Simulation summary

| Compound | System | Method | Wiberg bond order (WBO) of the vanadium–oxygen bond to the leaving group |
|---|---|---|---|
| third intermediate in the aqueous cleavage of the V-O bond of VO(OH)2-OVO(OH)2 (a cluster model of V2O5) by H2O2 (keeping its O-O bond) | 3 further explicit waters, etchant at 1 mol/L, a path on which the metal first binds the new group; at this point: with the bond whole and a new group other than water on the metal | ωB97M-V/SMD//B3LYP-D4 | 0.88 |